DFT results

formula  symmetry  system  theory  remark  total net spin on aluminum atoms [electrons]  total net spin on gallium atoms [electrons]  total net spin on oxygen atoms [electrons]
theta-Al₂O₃  C2/m, no. 12  vacancy-Ga pair (V_O–Ga_Al), charge state +1, S = 1/2, at the Al site coordinated by 4 O (average distance 1.77 Å) and the O site coordinated by 3 Al (average distance 1.83 Å), approximately Cs symmetry  PBEsol on HSE06 geometries  this charge is never the stable one  0.17  0.44  0.38